First-principles data

| formula | symmetry | system | method | result |
|---|---|---|---|---|
| yttrium oxide | Ia-3 | cubic bixbyite under relaxed (011)[100] shear | r2SCAN | strain normal to the plane (at 21% shear strain) -0.4 %; strain normal to the plane (at 22.8% shear strain) -0.2 %; strain normal to the plane (at 24.5% shear strain) -0.1 % |
| SrF2 | Fm-3m | fluorite-type structure, in shear on (111) along [11-2], other stresses relaxed | r2SCAN | strain normal to the plane (at 21% shear strain) 0.9 % |